DFT results

LaYCu2Ga2 (P-3m1) by DFT-PBEsol -> elastic constant C33 97.62 GPa, elastic constant C44 29.74 GPa, Drude plasma energy (mean over directions) 3.527 eV, Drude plasma energy (in the basal plane) 3.546 eV, Drude plasma energy (along c) 3.488 eV, resistivity times mean free path, ρλ (mean over directions) 16.41 10⁻¹⁶ Ω m²
Al2 O4 Sr1 (Fd-3m, cubic) by DFT (LDA) -> mean electron effective mass 0.34 electron masses